DFT results

r2SCAN run on orthorhombic WFe4 (space group Fmmm) (remark: the magnetic order is undecided) finished: net moment = 0.00 μB per atom
r2SCAN run on B27 hafnium monoboride finished: net moment = 0.00 μB per atom
r2SCAN+rVV10 run on cubic TaAu3 (space group Pm-3m) finished: net moment = 0.00 μB per atom
r2SCAN run on orthorhombic Sr2ZnO2(SeO4) (space group Pnma) finished: net moment = 0.00 μB per atom
r2SCAN run on orthorhombic Zr3MoN6 (space group Ibca) finished: net moment = 0.00 μB per atom
r2SCAN+U+rVV10 run on tetragonal BiCoGaO6 (space group P42nm) finished: net moment = 0.00 μB per atom
r2SCAN+rVV10 run on triclinic C4N5S3 (space group P-1) finished: net moment = 0.00 μB per atom
r2SCAN+U run on triclinic Cu2ZnNiO5 (space group P1) finished: net moment = 0.00 μB per atom
r2SCAN run on orthorhombic Ir2Si3 (space group Cmc21) finished: net moment = 0.00 μB per atom
r2SCAN+rVV10 run on monoclinic Zn2InCrS5 (space group Pc) (remark: the magnetic order is undecided) finished: net moment = 0.33 μB per atom
r2SCAN run on orthorhombic LuTcN3 (space group Pnma) finished: net moment = 0.00 μB per atom
r2SCAN+rVV10 run on MnWSiS6 (space group I222) finished: net moment = 0.00 μB per atom